Relaxed structures from a DFT study of O on As's site at the As core of the Frank partial of vacancy type in GaAs (F-43m)

They can include metastable forms and reference structures, such as a clean host or a free molecule. Learned potentials proposed many of the starting structures, and made any amorphous part.

The defect in the dipole's cell (As307Ga308O, charge +1), relaxed in r2SCAN:
616
Lattice="21.3215 -21.2769 -1.8854 20.0624 21.2769 1.9412 0 0 16.0337" pbc="T T T"
As 24.001 -11.876 0.042
Ga 26.327 -11.05 0.002
As 26.309 -8.591 0.024
Ga 28.554 -7.621 -0.005
As 33.074 -7.407 0.028
Ga 7.855 -6.671 0.044
As 28.521 -5.21 0.018
Ga 24.015 -4.548 0.038
As 7.894 -4.203 0.036
Ga 30.556 -3.873 0.032
Ga 10.26 -3.685 -0.033
As 35.284 -3.713 0.048
Ga 3.347 -2.972 0.033
As 24.098 -2.113 0.037
Ga 29.539 -1.694 0.035
Ga 26.362 -1.229 0.019
As 3.493 -0.486 0.049
As 37.715 -0.344 0.049
As 19.12 -18.335 0.091
Ga 21.51 -17.575 0.093
As 21.617 -15.113 0.07
Ga 23.982 -14.339 0.053
Ga 16.96 -14.099 0.077
As 17.012 -11.632 0.07
Ga 19.36 -10.948 0.064
Ga 12.433 -10.416 0.078
As 19.386 -8.497 0.062
As 12.447 -7.961 0.09
Ga 21.711 -7.756 0.05
Ga 14.814 -7.397 0.061
Ga 35.28 -6.233 0.05
As 21.711 -5.309 0.052
As 14.843 -4.959 0.062
Ga 17.192 -4.335 0.067
Ga 37.643 -2.838 0.055
As 17.241 -1.912 0.088
Ga 19.558 -1.174 0.067
Ga 12.61 -0.715 0.085
Ga 10.894 3.429 0.36
As 12.636 1.645 0.891
Ga 9.735 7.623 1.536
As 7.55 6.177 1.849
As 9.582 10.063 1.819
As 13.991 7.676 1.861
Ga 16.268 8.596 1.933
As 16.296 11.036 1.945
Ga 11.703 11.397 1.903
As 25.203 -15.145 2.037
Ga 27.58 -14.297 1.971
As 27.512 -11.8 2.017
Ga 22.84 -11.048 2.049
Ga 29.721 -10.65 1.983
As 29.783 -8.179 2.011
Ga 25.166 -7.776 2.033
Ga 31.897 -6.764 2.038
As 25.158 -5.323 2.039
Ga 27.416 -4.392 2.023
As 31.89 -4.255 2.039
As 4.487 -3.861 2.037
Ga 34.059 -2.919 2.046
As 27.722 -1.959 2.029
Ga 22.991 -1.253 2.048
As 34.069 -0.295 2.04
Ga 4.806 0.303 2.026
Ga 31.872 0.996 2.03
As 22.977 1.175 2.045
Ga 25.289 1.947 2.033
As 4.998 2.81 2.008
As 32.159 3.478 2.021
Ga 7.412 3.586 2.015
Ga 34.546 4.034 2.024
As 25.291 4.355 2.022
As 18.496 4.534 2.029
Ga 27.64 4.92 2.019
Ga 20.798 5.304 2.016
As 34.662 6.519 2.013
As 27.721 7.353 2.004
As 20.824 7.741 1.988
Ga 30.103 7.854 2.008
Ga 23.145 8.472 1.994
As 30.126 10.31 2
As 23.178 10.913 1.981
Ga 25.52 11.586 1.988
Ga 18.606 11.866 1.963
As 25.552 14.032 1.978
As 18.631 14.323 1.953
Ga 20.971 15.098 1.966
As 21.039 17.56 1.959
As 22.703 -18.402 2.1
Ga 17.95 -17.484 2.094
As 18.084 -15.005 2.081
Ga 20.45 -14.275 2.075
As 20.5 -11.811 2.066
As 13.555 -11.341 2.073
Ga 15.908 -10.717 2.076
As 22.854 -8.589 2.051
As 15.927 -8.263 2.077
As 8.956 -7.584 2.057
Ga 18.276 -7.624 2.069
Ga 11.306 -6.986 2.066
As 18.295 -5.184 2.074
As 11.316 -4.499 2.073
Ga 20.612 -4.457 2.061
Ga 13.719 -4.125 2.065
Ga 6.872 -3.22 2.052
As 20.681 -2.018 2.063
As 13.69 -1.714 2.076
Ga 16.077 -1.077 2.07
As 7.139 -0.72 2.059
Ga 38.955 0.463 2.052
As 16.229 1.321 2.083
Ga 18.508 2.106 2.054
Ga 13.939 5.289 2.126
As 11.522 4.777 2.496
As 12.688 1.556 3.384
As 10.832 6.935 3.592
Ga 12.902 8.29 3.904
As 12.892 10.727 3.912
As 15.149 14.263 3.94
As 17.503 17.605 3.948
Ga 26.308 -11.055 4.034
As 26.303 -8.594 4.038
As 12.45 -7.945 4.047
Ga 28.535 -7.599 4.013
As 33.08 -7.452 4.036
As 28.512 -5.197 4.029
Ga 24.021 -4.554 4.05
Ga 30.554 -3.871 4.039
As 35.283 -3.723 4.047
Ga 3.348 -2.967 4.031
Ga 29.535 -1.695 4.017
Ga 26.363 -1.238 4.047
As 3.499 -0.481 4.005
Ga 1.165 0.401 3.997
As 30.531 0.501 4.038
Ga 35.363 0.524 4.037
As 26.389 1.145 4.047
Ga 21.842 2.02 4.046
Ga 15.027 2.147 4.012
As 35.627 3.054 4.032
Ga 3.776 3.657 3.989
As 28.731 4.114 4.044
As 21.89 4.453 4.03
Ga 31.122 4.476 4.039
Ga 24.204 5.187 4.038
Ga 17.409 5.366 4.04
As 31.215 6.933 4.019
Ga 33.583 7.476 4.022
As 24.26 7.616 3.999
As 17.392 7.794 3.961
Ga 26.604 8.265 3.987
Ga 19.703 8.588 3.985
As 26.638 10.698 3.987
As 19.739 11.034 3.973
Ga 29.014 11.233 4.001
Ga 15.129 11.787 3.951
Ga 22.068 11.787 3.982
As 22.11 14.242 3.973
Ga 24.463 14.945 3.985
Ga 17.467 15.136 3.955
Ga 19.871 18.402 3.959
As 19.972 20.88 3.951
As 19.124 -18.336 4.101
Ga 21.514 -17.578 4.105
As 21.625 -15.116 4.076
Ga 23.993 -14.345 4.055
Ga 16.965 -14.104 4.086
As 23.991 -11.881 4.056
As 17.017 -11.637 4.078
Ga 19.367 -10.951 4.074
Ga 12.44 -10.402 4.061
As 19.391 -8.498 4.072
Ga 21.717 -7.761 4.061
Ga 14.812 -7.366 4.085
Ga 7.856 -6.661 4.065
Ga 35.28 -6.248 4.054
As 21.716 -5.313 4.063
As 14.829 -4.92 4.097
Ga 17.183 -4.319 4.075
As 7.895 -4.189 4.075
Ga 37.641 -2.84 4.062
As 24.097 -2.118 4.055
As 17.227 -1.895 4.066
Ga 19.547 -1.161 4.053
Ga 12.671 -0.773 4.115
As 37.714 -0.345 4.054
As 19.533 1.271 4.089
As 8.54 2.601 4.058
As 15.139 4.536 4.074
Ga 10.258 -3.658 4.178
Ga 8.237 0.093 4.153
Ga 10.976 3.178 4.257
As 10.336 -1.231 4.815
Ga 28.606 1.824 4.799
Ga 9.555 7.349 5.77
As 9.617 9.887 5.822
As 7.37 6.14 5.895
As 13.989 7.539 5.939
Ga 11.701 11.33 5.918
Ga 27.511 -14.314 6.05
As 27.513 -11.812 6.035
Ga 29.734 -10.667 5.959
As 29.789 -8.19 5.998
Ga 31.899 -6.768 6.033
Ga 27.424 -4.402 6.047
As 31.892 -4.255 6.041
As 4.464 -3.857 6.044
As 27.74 -1.967 6.045
As 34.129 -0.326 6.048
Ga 4.662 0.334 6.033
Ga 31.932 0.875 6.039
As 22.924 1.169 6.049
Ga 25.208 1.911 6.037
As 4.956 2.816 6.003
As 32.158 3.414 6.03
Ga 7.369 3.597 6.03
Ga 34.534 4.024 6.035
As 25.324 4.34 6.028
Ga 27.66 5.055 6.025
Ga 20.791 5.297 6.038
As 34.665 6.511 6.028
As 27.704 7.452 6.013
As 20.833 7.737 5.988
Ga 30.104 7.875 6.016
Ga 16.244 8.531 5.979
Ga 23.152 8.476 5.998
As 30.134 10.327 6.008
As 23.183 10.917 5.988
As 16.281 10.992 5.959
Ga 25.529 11.572 5.997
Ga 18.591 11.85 5.974
As 25.558 14.025 5.992
As 18.625 14.311 5.963
Ga 20.967 15.094 5.973
As 21.039 17.557 5.964
As 22.704 -18.404 6.118
Ga 17.953 -17.482 6.103
As 25.163 -15.153 6.077
As 18.095 -15.003 6.092
Ga 20.468 -14.276 6.09
As 20.506 -11.812 6.08
As 13.545 -11.319 6.078
Ga 22.847 -11.053 6.072
Ga 15.906 -10.726 6.079
As 22.86 -8.592 6.066
As 15.926 -8.276 6.077
Ga 25.173 -7.781 6.054
As 8.974 -7.588 6.065
Ga 18.272 -7.622 6.075
Ga 11.357 -7.101 6.077
As 25.162 -5.327 6.054
As 18.285 -5.183 6.078
As 11.404 -4.669 6.085
Ga 20.602 -4.457 6.064
Ga 13.729 -3.986 6.099
Ga 6.828 -3.18 6.069
Ga 34.074 -2.937 6.052
As 20.644 -2.019 6.067
As 13.828 -1.525 6.14
Ga 22.961 -1.26 6.053
Ga 16.183 -1.016 6.085
As 6.917 -0.646 6.09
Ga 38.965 0.461 6.06
As 16.013 1.389 6.133
Ga 18.358 2.124 6.077
As 18.484 4.548 6.064
Ga 13.888 5.095 6.081
As 12.105 3.435 6.38
As 10.371 -1.189 7.345
Ga 28.606 1.825 7.273
As 10.717 6.864 7.823
Ga 12.829 8.225 7.934
As 12.881 10.683 7.93
As 15.143 14.259 7.949
Ga 28.571 -7.643 8.04
As 33.072 -7.434 8.044
As 28.531 -5.228 8.044
Ga 30.559 -3.877 8.048
Ga 10.271 -3.625 7.985
Ga 3.351 -2.96 8.049
Ga 29.539 -1.699 8.049
Ga 26.358 -1.231 8.033
Ga 8.326 0.198 7.967
Ga 1.164 0.401 8.038
As 30.53 0.5 8.037
As 26.388 1.151 8.029
As 8.587 2.812 8.05
As 35.631 3.052 8.039
Ga 3.78 3.649 8.011
As 28.73 4.12 8.011
As 21.894 4.455 8.045
Ga 31.123 4.477 8.017
Ga 24.206 5.189 8.017
As 31.215 6.935 8.018
Ga 33.579 7.491 8.024
As 24.25 7.619 8.013
As 17.437 7.793 7.982
Ga 26.597 8.264 8.033
Ga 19.733 8.589 7.99
As 26.636 10.697 8.013
As 19.746 11.035 7.979
Ga 29.01 11.233 8.012
Ga 15.115 11.775 7.953
Ga 22.071 11.79 7.989
As 22.109 14.245 7.98
Ga 24.458 14.949 7.988
Ga 17.464 15.137 7.963
As 17.506 17.608 7.955
Ga 19.878 18.407 7.966
As 19.999 20.885 7.958
As 19.125 -18.334 8.111
Ga 21.517 -17.574 8.119
As 21.635 -15.113 8.104
Ga 24.01 -14.342 8.108
Ga 16.966 -14.099 8.092
As 24.011 -11.88 8.079
As 17.015 -11.632 8.086
Ga 26.339 -11.062 8.068
Ga 19.364 -10.948 8.081
Ga 12.434 -10.411 8.093
As 26.319 -8.601 8.057
As 19.388 -8.496 8.077
As 12.448 -7.953 8.105
Ga 21.713 -7.757 8.067
Ga 14.812 -7.377 8.075
Ga 7.863 -6.653 8.061
Ga 35.275 -6.243 8.064
As 21.71 -5.309 8.066
As 14.835 -4.937 8.077
Ga 24.014 -4.55 8.054
Ga 17.184 -4.314 8.083
As 7.911 -4.181 8.05
As 35.283 -3.719 8.063
Ga 37.642 -2.84 8.071
As 24.093 -2.114 8.052
As 17.222 -1.89 8.108
Ga 19.542 -1.162 8.085
Ga 12.671 -0.558 8.13
As 3.499 -0.475 8.063
As 37.716 -0.344 8.066
Ga 35.365 0.523 8.061
As 19.538 1.271 8.052
Ga 21.843 2.021 8.054
As 15.096 4.54 8.126
Ga 17.375 5.365 8.08
Ga 14.91 2.142 8.249
Ga 10.711 4.358 8.159
As 12.547 1.78 8.943
Ga 9.475 7.578 9.794
As 14.089 7.683 9.94
As 9.553 10.034 9.893
Ga 11.697 11.356 9.924
Ga 27.416 -4.391 10.036
As 27.722 -1.958 10.039
As 7.171 -0.667 10.042
Ga 4.813 0.31 10.042
Ga 31.874 0.996 10.044
Ga 25.286 1.949 10.045
As 4.981 2.81 10.033
As 32.161 3.478 10.036
Ga 7.381 3.599 10.039
Ga 34.548 4.034 10.039
As 25.289 4.357 10.037
Ga 27.639 4.921 10.035
As 7.391 6.17 9.955
As 34.667 6.519 10.028
As 27.719 7.354 10.02
As 20.818 7.747 10.018
Ga 30.102 7.855 10.023
Ga 23.141 8.477 10.017
Ga 16.33 8.609 9.978
As 30.128 10.312 10.016
As 23.182 10.92 9.999
As 16.309 11.046 9.964
Ga 25.524 11.595 10.006
Ga 18.614 11.877 9.978
As 25.56 14.044 9.995
As 18.638 14.331 9.97
Ga 20.978 15.107 9.982
As 21.044 17.566 9.976
As 22.71 -18.403 10.127
Ga 17.95 -17.484 10.112
As 25.228 -15.149 10.122
As 18.085 -15.005 10.098
Ga 20.451 -14.275 10.098
Ga 27.618 -14.301 10.123
As 20.5 -11.811 10.085
As 27.549 -11.804 10.083
As 13.555 -11.34 10.085
Ga 22.84 -11.048 10.077
Ga 15.907 -10.714 10.088
Ga 29.794 -10.689 10.11
As 22.855 -8.588 10.069
As 15.925 -8.26 10.087
As 29.8 -8.203 10.061
Ga 25.168 -7.776 10.056
As 8.959 -7.581 10.07
Ga 18.274 -7.619 10.081
Ga 11.308 -6.977 10.079
Ga 31.896 -6.77 10.056
As 25.158 -5.322 10.055
As 18.291 -5.179 10.084
As 11.32 -4.49 10.083
Ga 20.608 -4.452 10.073
As 31.894 -4.258 10.052
Ga 13.722 -4.097 10.088
As 4.501 -3.845 10.05
Ga 6.887 -3.183 10.052
Ga 34.059 -2.92 10.061
As 20.675 -2.013 10.075
As 13.681 -1.692 10.103
Ga 22.986 -1.25 10.061
Ga 16.062 -1.057 10.107
As 34.07 -0.295 10.056
Ga 38.957 0.464 10.069
As 22.973 1.179 10.056
As 16.224 1.34 10.119
Ga 18.498 2.111 10.081
As 18.493 4.541 10.08
Ga 13.972 5.294 10.143
Ga 20.794 5.309 10.052
As 11.557 4.82 10.544
As 12.711 1.541 11.512
As 10.835 6.937 11.711
Ga 12.872 8.339 11.897
As 12.891 10.766 11.946
Ga 28.532 -7.585 12.032
As 28.507 -5.186 12.046
Ga 3.349 -2.969 12.046
Ga 29.538 -1.692 12.031
As 3.5 -0.485 12.018
Ga 1.168 0.401 12.015
As 35.627 3.055 12.048
Ga 3.788 3.652 12.031
As 31.215 6.933 12.033
Ga 33.583 7.476 12.034
As 24.26 7.618 12.018
As 17.382 7.801 12.029
Ga 26.605 8.267 12.003
Ga 19.698 8.59 12.025
As 26.639 10.701 12.003
As 19.74 11.038 11.992
Ga 29.016 11.236 12.016
Ga 15.128 11.803 11.959
Ga 22.07 11.792 12
As 22.116 14.249 11.989
As 15.152 14.275 11.956
Ga 24.47 14.958 12
Ga 17.469 15.143 11.97
As 17.505 17.611 11.964
Ga 19.873 18.406 11.975
As 19.974 20.883 11.968
As 19.123 -18.336 12.12
Ga 21.514 -17.579 12.126
As 21.618 -15.116 12.103
Ga 23.983 -14.344 12.094
Ga 16.958 -14.103 12.099
As 23.992 -11.88 12.081
As 17.012 -11.636 12.09
Ga 26.313 -11.054 12.067
Ga 19.36 -10.949 12.088
Ga 12.44 -10.404 12.074
As 26.303 -8.591 12.06
As 19.387 -8.497 12.084
As 12.45 -7.949 12.057
Ga 21.712 -7.756 12.074
Ga 14.812 -7.373 12.099
As 33.085 -7.432 12.054
Ga 7.853 -6.665 12.074
Ga 35.279 -6.239 12.071
As 21.714 -5.31 12.074
As 14.833 -4.931 12.107
Ga 24.018 -4.549 12.061
Ga 17.185 -4.324 12.092
As 7.892 -4.194 12.075
Ga 30.555 -3.87 12.051
As 35.284 -3.717 12.064
Ga 37.642 -2.837 12.079
As 24.099 -2.114 12.065
As 17.23 -1.9 12.085
Ga 19.549 -1.165 12.073
Ga 26.365 -1.233 12.058
As 37.715 -0.342 12.071
As 30.533 0.503 12.054
Ga 35.364 0.525 12.052
As 26.39 1.148 12.059
As 19.545 1.267 12.103
Ga 21.85 2.019 12.064
Ga 15.024 2.148 12.06
As 8.558 2.587 12.068
As 28.733 4.116 12.058
As 15.086 4.542 12.147
As 21.896 4.453 12.054
Ga 31.124 4.476 12.053
Ga 24.209 5.188 12.058
Ga 17.372 5.369 12.085
Ga 10.257 -3.678 12.188
Ga 12.667 -0.779 12.166
Ga 8.241 0.086 12.167
Ga 10.998 3.18 12.276
As 10.328 -1.259 12.834
Ga 28.607 1.825 12.814
Ga 29.793 -10.661 13.891
As 9.749 9.737 13.886
Ga 11.642 11.355 13.94
As 27.553 -11.815 14.04
As 29.789 -8.181 14.008
Ga 31.892 -6.756 14.044
As 4.986 2.793 14.034
As 32.157 3.414 14.046
As 25.332 4.338 14.043
Ga 27.665 5.056 14.04
As 7.559 6.08 14.024
As 34.661 6.511 14.042
As 27.707 7.452 14.028
As 13.898 7.648 13.996
As 20.836 7.735 14.015
Ga 30.107 7.874 14.031
Ga 23.155 8.475 14.019
Ga 16.198 8.579 14.027
As 30.134 10.327 14.023
As 23.181 10.915 14.006
As 16.279 11.026 13.977
Ga 25.527 11.57 14.013
Ga 18.594 11.86 13.991
As 25.555 14.023 14.007
As 18.627 14.319 13.979
Ga 20.969 15.097 13.988
As 21.041 17.559 13.979
As 22.712 -18.406 14.134
Ga 17.947 -17.483 14.119
As 25.192 -15.154 14.09
As 18.08 -15.003 14.106
Ga 20.446 -14.273 14.102
Ga 27.563 -14.33 14.061
As 20.495 -11.809 14.093
As 13.543 -11.32 14.094
Ga 22.833 -11.044 14.081
Ga 15.904 -10.73 14.095
As 22.852 -8.585 14.078
As 15.926 -8.282 14.092
Ga 25.163 -7.768 14.062
As 8.969 -7.593 14.078
Ga 18.272 -7.629 14.09
Ga 11.356 -7.121 14.091
As 25.158 -5.316 14.067
As 18.29 -5.191 14.091
As 11.404 -4.694 14.094
Ga 20.606 -4.462 14.08
Ga 27.417 -4.385 14.057
As 31.889 -4.245 14.059
Ga 13.735 -4.029 14.116
As 4.452 -3.874 14.059
Ga 6.817 -3.216 14.072
Ga 34.073 -2.933 14.068
As 20.654 -2.025 14.082
As 27.742 -1.954 14.059
Ga 22.969 -1.263 14.069
Ga 16.19 -1.042 14.111
As 6.895 -0.696 14.078
As 34.13 -0.324 14.065
Ga 4.655 0.316 14.052
Ga 38.965 0.461 14.077
Ga 31.933 0.876 14.055
As 22.933 1.165 14.065
As 16.049 1.365 14.141
Ga 25.215 1.909 14.054
Ga 18.389 2.116 14.096
Ga 7.416 3.555 14.059
Ga 34.532 4.024 14.051
As 18.481 4.541 14.084
Ga 13.835 5.238 14.12
Ga 20.791 5.295 14.058
As 13.836 -1.574 14.156
Ga 10.061 6.747 14.208
As 11.449 4.546 14.306
Ga 28.607 1.827 15.288
As 10.318 -1.258 15.357
As 12.864 10.73 15.941
Ga 8.241 0.066 16.003
As 26.391 1.152 16.049
Ga 3.793 3.647 16.024
As 28.732 4.121 16.028
Ga 31.124 4.477 16.035
Ga 24.215 5.185 16.031
As 31.214 6.935 16.035
O 10.817 7.427 15.96
Ga 33.577 7.491 16.04
As 24.258 7.614 16.028
As 17.411 7.788 15.993
Ga 12.592 8.281 15.954
Ga 26.603 8.261 16.049
Ga 19.719 8.584 16.007
As 26.634 10.693 16.029
As 19.738 11.03 15.996
Ga 29.008 11.229 16.027
Ga 15.111 11.785 15.975
Ga 22.065 11.782 16.007
As 22.101 14.236 15.997
As 15.142 14.268 15.967
Ga 24.449 14.935 16.005
Ga 17.464 15.139 15.98
As 17.506 17.61 15.972
Ga 19.879 18.406 15.982
As 19.999 20.884 15.974
Ga 1.162 0.399 16.054
As 30.531 0.503 16.054
Ga 35.364 0.523 16.078
As 19.556 1.258 16.07
Ga 21.858 2.014 16.072
As 8.547 2.581 16.092
As 35.626 3.052 16.056
As 21.905 4.448 16.055
As 15.032 4.55 16.118
Ga 17.343 5.359 16.076
Ga 14.995 2.162 16.222
